Simulation summary

With HSE06 on r²SCAN geometries, we obtain for an O atom (bonded to 2 Ga and 2 Zn at 1.86 to 2.11 Å) in amorphous In-Ga-Zn-O (In:Ga:Zn = 1:3:2) (defect-free, quenched sample 4) (remark: such values missed their lab check; a learned potential made the glass) an electric quadrupole coupling constant C_Q of the O-17 nucleus of -2.23 MHz. With HSE06 on r²SCAN geometries, we obtain for an O atom (bonded to 2 Ga and 1 Zn; 2.84 Å from the defect) at interstitial H (charge -1; as a hydroxyl; nearest metals Ga at 2.6 Å, Zn at 2.6 Å, Ga at 2.7 Å, Zn at 2.7 Å and In at 3.0 Å) in amorphous InGaZnO4 (cooled at 270 K/ps) (remark: such values missed their lab check; a learned potential made the glass; it may ionize in a larger cell; metals trap two of the electrons, and in HSE06 such forms are almost never as stable as charge +1; includes a lasting rearrangement of the glass) an electric quadrupole coupling constant C_Q of the O-17 nucleus of 6.06 MHz. With LAK on r²SCAN geometries, we obtain for an O atom (bonded to 2 In and 1 Ga; 2.68 Å from the defect) at interstitial H (charge -1; as a hydroxyl; nearest metals Zn at 2.5 Å, Ga at 2.9 Å, In at 2.9 Å, Ga at 2.9 Å and In at 3.0 Å) in amorphous In-Ga-Zn-O (In:Ga:Zn = 3:1:2) (remark: such values missed their lab check; a learned potential made the glass; it may ionize in a larger cell; metals trap two of the electrons, and in HSE06 such forms are almost never as stable as charge +1) an electric quadrupole coupling constant C_Q of the O-17 nucleus of 4.02 MHz. Calculations on an O atom (neighbours Ga at 1.87 Å (which has 3 O), Ga at 1.87 Å (4 O), Ga at 1.94 Å (5 O); 2.42 Å from the defect) at an O vacancy (charge 0; the missing O was bonded to 3 Ga; nearest metals Ga at 1.3 Å, Ga at 1.7 Å, Ga at 3.0 Å, Ga at 3.2 Å and Ga at 3.3 Å) in amorphous Ga$_{2}$O$_{3}$ (a-Ga$_{2}$O$_{3}$) with HSE06 on r²SCAN geometries (remark: such values missed their lab check; a learned potential made the glass; includes a lasting rearrangement of the glass) yield an electric quadrupole coupling constant C_Q of the O-17 nucleus of 5.99 MHz and a η (EFG) of 0.29. With r2SCAN, we obtain for an O atom (bonded to 3 In and 1 Ga at 2.10 to 2.41 Å) in amorphous InGaO_x (In/Ga = 3/1) (defect-free, quenched sample 4) (remark: such values missed their lab check; a learned potential made the glass) an electric quadrupole coupling constant C_Q of the O-17 nucleus of 3.83 MHz and a η (EFG) of 0.21. With LAK on r²SCAN geometries, we obtain for an O atom (bonded to 3 In; 3.96 Å from the defect) at an O vacancy holding one H (charge +1; as H on metal; the missing O was bonded to 3 In; nearest metals In at 1.6 Å, In at 2.2 Å, In at 2.4 Å, In at 3.1 Å and In at 3.8 Å) in amorphous In2O3 (remark: such values missed their lab check; a learned potential made the glass; includes a lasting rearrangement of the glass) an electric quadrupole coupling constant C_Q of the O-17 nucleus of 3.12 MHz. Calculations on an O atom (bonded to 3 In at 2.03 to 2.08 Å) in amorphous In-Ga-Zn oxide (In:Ga:Zn = 4:2:3) (defect-free, quenched sample 1) with r2SCAN (remark: such values missed their lab check; a learned potential made the glass) yield an electric quadrupole coupling constant C_Q of the O-17 nucleus of 4.37 MHz and a η (EFG) of 0.43. Calculations on an O atom (bonded to 1 In, 1 Ga and 2 Zn at 1.87 to 2.17 Å) in amorphous In-Ga-Zn oxide (In:Ga:Zn = 2:1:1) (defect-free, quenched sample 1) with r²SCAN with semicore states (remark: such values missed their lab check; a learned potential made the glass) yield an electric quadrupole coupling constant C_Q of the O-17 nucleus of 3.15 MHz.